Simulation summary

compound	space group	system	method	result
(10-10) trigonal Sr2CdO3 surface	No. 164	15.4 Å thick film	HSE	average nearest-neighbor distance ⟨dNN⟩ 2.286 Å; extent of the slab's atomic coordinates along the surface normal 14.18 Å; shortest interatomic distance 2.136 Å
(100) tetragonal Pb4GeSe5 surface	No. 79	9.5 Å thick film	r²SCAN	average nearest-neighbor distance ⟨dNN⟩ 2.731 Å; extent of the slab's atomic coordinates along the surface normal 8.568 Å; shortest interatomic distance 2.435 Å
(100) orthorhombic titanium monotelluride surface	No. 62	10.1 Å thick film	r²SCAN	average nearest-neighbor distance ⟨dNN⟩ 2.749 Å; extent of the slab's atomic coordinates along the surface normal 9.759 Å; shortest interatomic distance 2.688 Å
(100) tetragonal CeCu2Si2 surface	No. 139	8.1 Å thick film	r²SCAN	average nearest-neighbor distance ⟨dNN⟩ 2.479 Å; extent of the slab's atomic coordinates along the surface normal 6.216 Å; shortest interatomic distance 2.311 Å
(101) tetragonal Pd5Cu4 surface	No. 139	13.4 Å thick film	r²SCAN	average nearest-neighbor distance ⟨dNN⟩ 2.579 Å; extent of the slab's atomic coordinates along the surface normal 12.13 Å; shortest interatomic distance 2.495 Å
(010) orthorhombic PtAu5 surface	No. 65	11.9 Å thick film	r²SCAN	average nearest-neighbor distance ⟨dNN⟩ 2.841 Å; extent of the slab's atomic coordinates along the surface normal 9.966 Å; shortest interatomic distance 2.826 Å
(110) tetragonal MgZr2Mo surface	No. 123	9.6 Å thick film	r²SCAN	average nearest-neighbor distance ⟨dNN⟩ 2.826 Å; extent of the slab's atomic coordinates along the surface normal 7.378 Å; shortest interatomic distance 2.690 Å
(010) monoclinic ScInZnSe3 surface	No. 11	7.7 Å thick film	r²SCAN	average nearest-neighbor distance ⟨dNN⟩ 2.535 Å; extent of the slab's atomic coordinates along the surface normal 6.594 Å; shortest interatomic distance 2.313 Å
(001) orthorhombic YbCoO3 surface	No. 62	10.0 Å thick film	r²SCAN	average nearest-neighbor distance ⟨dNN⟩ 1.942 Å; extent of the slab's atomic coordinates along the surface normal 9.192 Å; shortest interatomic distance 1.828 Å
SrMg2Rh	R3m	(11-20) surface, 11.5 Å film	r²SCAN	average nearest-neighbor distance ⟨dNN⟩ 2.743 Å; extent of the slab's atomic coordinates along the surface normal 9.511 Å; shortest interatomic distance 2.524 Å
(110) cubic MgRhSb surface	No. 216	8.7 Å thick film	r²SCAN	average nearest-neighbor distance ⟨dNN⟩ 2.596 Å; extent of the slab's atomic coordinates along the surface normal 6.568 Å; shortest interatomic distance 2.576 Å
V2W5	-	film, in (001) orientation,, parent-cubic {310} orientation, thickness of about 14 Å, with replacement of the outermost tungsten by chromium	GGA-PBEsol	average nearest-neighbor distance ⟨dNN⟩ 2.567 Å; thickness between the outermost atoms 12.16 Å; distance from a substituent to the closest unsubstituted atom of the slab 2.416 Å
CeSiO4	I41/amd	(100) surface, 10.5 Å film	r²SCAN	average nearest-neighbor distance ⟨dNN⟩ 1.733 Å; extent of the slab's atomic coordinates along the surface normal 9.315 Å; shortest interatomic distance 1.622 Å
monoclinic CrGaSe3	No. 11	2D form, 1 ML	r²SCAN+rVV10	average nearest-neighbor distance ⟨dNN⟩ 2.418 Å; thickness between the outermost atoms 7.208 Å; cell length a 3.726 Å; lattice constant b 6.283 Å
HfNbSn	I4/mmm	(100) surface, 8.0 Å film	r²SCAN	average nearest-neighbor distance ⟨dNN⟩ 2.871 Å; extent of the slab's atomic coordinates along the surface normal 6.952 Å; shortest interatomic distance 2.740 Å
(11-20) rhombohedral LaPt4CuGa2 surface	No. 166	10.6 Å thick film	r²SCAN	average nearest-neighbor distance ⟨dNN⟩ 2.603 Å; extent of the slab's atomic coordinates along the surface normal 8.597 Å; shortest interatomic distance 2.484 Å